Simulation summary

reaction IrCp(CO)2* → Ir(cyclo[CCHCHCHCH])(CO)2* + H* on Ir(111) precovered with 5.6 NH per nm², 1.61 nm² surface supercell
functional: harmonic transition-state theory on RPBE//rev-vdW-DF2
remark: the layer has a lower arrangement that the search missed; counts from the reactant's rearranged layer; the top may be too high, as its layer is in a higher form than the reactant's; the search may have missed a lower arrangement of the layer; may be too fast, as any rise to the separated fragments isn't counted
log10 of the reactive sticking probability at 300 °C, assuming no blocking by the layer: -16.2

reaction Rh(acac)(cod)* → Rh(cyclo[CCH2CH2CHCHCH2CH2CH])(acac)* + H* on Rh(211) precovered with 11.2 B per nm², 1.78 nm² cell, acac: acetylacetonate, cod: 1,5-cyclooctadiene
functional: harmonic transition-state theory on rev-vdW-DF2
remark: this method missed its lab check on clean surfaces' barriers; may be too fast, as any rise to the separated fragments isn't counted
log10 of the reaction probability per gas-surface collision at 300 °C: 0.0

Ru(dmbd)(CO)₃* → Ru(CH₃C(CH)C(CH₂)CH₃)(CO)₃* + H* on Ru(0001) with 7.5 NH nm⁻² preadsorbed, 1.59 nm² cell, dmbd: 2,3-dimethylbutadiene
functional: harmonic transition-state theory on optB88-vdW//rev-vdW-DF2
remark: the same calculation in rev-vdW-DF2 missed its lab check on clean surfaces' barriers; the layer has a lower arrangement that the search missed; may be too fast, as any rise to the separated fragments isn't counted
log10 of the reactive sticking probability at 300 °C, assuming no blocking by the layer: 0.0

N₂H₄(a) → NH₂NH(a) + H(a) on the Mo(321) surface with a preadsorbed iodine density of 6.3 atoms/nm², 1.11 nm² surface supercell
functional: harmonic transition-state theory on rev-vdW-DF2
remark: this method missed its lab check on clean surfaces' barriers; the barrier may be too high, as the path starts above the reactants' lowest state; any barrier to entering the layer is left out
log10 of the reactive sticking probability at 300 °C, assuming no blocking by the layer: 0.0